r2SCAN+rVV10 predicts that Ag(111) [Fm-3m]/Ba5Nb4O15(0001) [P-3m1] has a shortest interatomic distance across the interface of 2.85 Å and an interface dipole potential of 2.10 eV. r2SCAN+rVV10 predicts that Mo3Si(100) [Pm-3n]/CaO(100) [Fm-3m] has a shortest interatomic distance across the interface of 2.06 Å and an interface dipole potential of 2.39 eV. r2SCAN+rVV10 gives P4/mmm FePt(100) on Cmcm DyCl3(010) a shortest interatomic distance across the interface of 3.05 Å and an interface dipole potential of 0.229 eV. r2SCAN+rVV10 gives P63/mmc Ru(10-11) on Fm-3m MgO(100), fit 2 a shortest interatomic distance across the interface of 2.39 Å and an interface dipole potential of 1.96 eV. r2SCAN+rVV10 gives Cr(111) [Im-3m]/MgO2H2(0001) [P-3m1] a shortest interatomic distance across the interface of 1.77 Å and an interface dipole potential of 3.02 eV. r2SCAN+rVV10 gives ZrAl3(001) [I4/mmm]/CdF2(111) [Fm-3m] a shortest interatomic distance across the interface of 1.76 Å and an interface dipole potential of -0.275 eV. r2SCAN+rVV10 gives Cr2AlC(0001) [P63/mmc]/CaS(100) [Fm-3m] a shortest interatomic distance across the interface of 2.36 Å and an interface dipole potential of 2.63 eV. r2SCAN+rVV10 gives Ti(0001) [P63/mmc]/NaMgAs(001) [P4/nmm] a shortest interatomic distance across the interface of 2.84 Å and an interface dipole potential of 3.02 eV. r2SCAN+rVV10 gives ZrTe(10-11) [P-6m2]/GaN(11-20) [P63mc] a shortest interatomic distance across the interface of 2.12 Å and an interface dipole potential of -1.07 eV. r2SCAN+rVV10 predicts that Au(100) [Fm-3m]/Cu2ZnSiTe4(001) [I-42m] has a shortest interatomic distance across the interface of 2.63 Å and an interface dipole potential of 0.720 eV. r2SCAN+rVV10 predicts that Fm-3m RbF(100) on P-43m Cu3VSe4(100) has a shortest interatomic distance across the interface of 1.88 Å. r2SCAN+rVV10 gives W(110) [Im-3m]/InVO4(001) [Cmcm] a shortest interatomic distance across the interface of 2.10 Å and an interface dipole potential of 1.13 eV. r2SCAN+rVV10 predicts that LaH2(110) [Fm-3m]/Nb2O5(100) [C2/c] has a shortest interatomic distance across the interface of 2.31 Å and an interface dipole potential of -3.26 eV. r2SCAN+rVV10 gives Mo(110) [Im-3m]/MgAl2O4(100) [Fd-3m], coincidence cell 2 a shortest interatomic distance across the interface of 2.09 Å. r2SCAN+rVV10 predicts that P63/mmc Ti2AlN(0001) on P-3m1 La2O3(0001) has a shortest interatomic distance across the interface of 2.08 Å and an interface dipole potential of 3.02 eV. r2SCAN+rVV10 predicts that Ta2Ni(101) [I4/mcm]/BN(110) [F-43m] has a shortest interatomic distance across the interface of 2.04 Å and an interface dipole potential of -0.756 eV.